Crystal; System; Method; Result
the second transition state in the aqueous cleavage of the Hf-O bond of Hf(OSiH3)2(OH)-OSiH3 (a cluster model of a silicate of Hf) by HF2⁻; "3 further explicit waters, etchant at 1 mol/L, a path on which the metal first binds the new group; at this point: Hf-F forms"; ωB97M-V/SMD//B3LYP-D4; "bond order (Wiberg) of the Hf–O linkage to the departing fragment 0.75; intrinsic atomic orbital partial charge on the central hafnium atom 1.72 e; q_IAO(leaving O) -0.95 e; Wiberg bond index (WBI) for the incipient Hf–F bond 0.13"
first intermediate in the aqueous cleavage of the Hf-O bond of Hf(OH)3-OY(OH)2(H2O) (a cluster model of doped or mixed HfO2) by H2O2 (keeping its O-O bond); "3 further explicit waters, etchant at 1 mol/L, a path on which the metal first binds the new group; at this point: with the bond whole and a new group other than water on the metal"; ωB97M-V/SMD//B3LYP-D4; "bond order (Wiberg) of the Hf–O linkage to the departing fragment 0.47; intrinsic atomic orbital partial charge on the central hafnium atom 1.68 e; q_IAO(leaving O) -0.82 e"